First-principles data

Bi₂Pd₈PtNi [C2/m, #12] / HSE06 hybrid DFT / formation enthalpy: -0.26 eV per atom
GaInTe₂ [I4/mcm, #140], uniaxial strain ε = -0.5% along [100] / BEEF-vdW (remark: without LO-TO splitting) / ω_max(Γ): 214 cm^-1
Ni₂TiSi₂ [I4/mmm, #139] / r2SCAN+SOC / DOS within ~0.2 eV of EF: 0.724 states/eV per atom
Os₂YGeAs [I4mm, #107] / HSE03 / volume per atom: 17.6 Å³ per atom
ZrNbAl4 [F-43m] / r2SCAN-L / volume per atom: 16.5 Å³ per atom
CdMgS₂ [R3m, #160] / GGA-PBEsol / volume per atom: 23.6 Å³ per atom
InTaO4 [Cmmm], +4.5% shear strain between [010] and [100] / HSE06 hybrid DFT / calculated min. direct gap: 4.172 eV
Au₂KRbSeS [Amm2, #38], under biaxial strain of +1% in the (001) plane / GGA-PBEsol / calculated min. direct gap: 2.038 eV
MnCr₃Hf₂ [R3̄m, #166], uniaxial strain ε = +3.6% along [112̄0] / GGA-PBEsol / volume per atom: 14.3 Å³ per atom
Ga4Al2BSb7 [R3m] / r2SCAN meta-GGA / volume per atom: 27.5 Å³ per atom
GaInAs₂ [Cmmm, #65] / GGA-PBEsol / highest Γ-point phonon frequency of the simulation cell: 260.3 cm^-1 / enthalpy of mixing ΔH_mix from the P42/mnm end members InAs and GaAs: 12.29 meV per atom
SnO [Pmn2₁, #31] / rev-vdW-DF2 (remark: doubtful: it relaxed to a cell whose proportions differ from the given one's by over 8%; without LO-TO splitting) / ω_max(Γ): 440 cm^-1
B8 BaO, uniaxial strain ε = -1.2% along [11̄00] / rigid-ion Morse (force field) / volume per atom: 20.8 Å³ per atom
Sb₃O₄I [P4/mmm, #123] / GGA-PBEsol / c13: 38.47 GPa / c33: 81.86 GPa / c44: 30.94 GPa / Poisson's ratio (Hill): 0.269 / polycrystalline P-wave velocity: 4.366 km s⁻¹ / polycrystalline transverse sound velocity: 2.454 km s⁻¹
ZrZn₂N₂ [P3̄m1, #164] / DFT-LDA / formation enthalpy: -0.98 eV per atom
Ga2AsSb [P-4m2] / PET-OMAD-S+D3(BJ) (machine-learned potential) / mean κ_lat (T = 300 K): 15.71 W/(m·K) / 300 K lattice thermal conductivity (LTC) transverse to the c axis: 16.63 W/(m·K) / phonon thermal conductivity along the c-axis at 300 K: 13.85 W/(m·K) / direction-averaged lattice contribution to the thermal conductivity at 300 K with every element isotopically pure: 15.96 W/(m·K)
Zn₂MgS₂Se [P3m1, #156] / HSEsol / calculated min. direct gap: 2.700 eV
Sr₃CaS₄ [P4/mmm, #123] / r2SCAN+D3(BJ)-ATM / calculated electronic band gap: 2.85 eV
AlTa₂Zr₃ [Cmmm, #65] / DFT-LDA / DOS within ~0.4 eV of EF: 1.154 states/eV per atom
ZrC₂ [P6/mmm, #191] / r2SCAN meta-GGA / DOS within ~0.2 eV of EF: 0.293 states/eV per atom / mean Fermi speed: 8.643 10⁵ m/s
MgBa₃O₄ [P6₃/mmc, #194] / PET-OMat-S (machine-learned potential) / volume per atom: 19.5 Å³ per atom
Ni₂PtSc [P4/mmm, #123], at 10 GPa / HSE12 (remark: without LO-TO splitting) / ω_max(Γ): 292 cm^-1
rock-salt InP [Fm3̄m, #225] / r2SCAN meta-GGA / polycrystalline P-wave velocity: 4.997 km s⁻¹ / polycrystalline transverse sound velocity: 2.808 km s⁻¹ / θD from the mean sound velocity: 338.3 K [experiment: InP (F-43m): longitudinal speed of sound = 5.13 km/s; InP (zincblende, F-43m): transverse speed of sound = 3.103 km/s (300 K, one of two shear modes), Debye temperature = 321 K (0 K)]
Sr2MnPbTe4 [P2/m] / optPBE-vdW / net spin moment: 0.62 Bohr magnetons per atom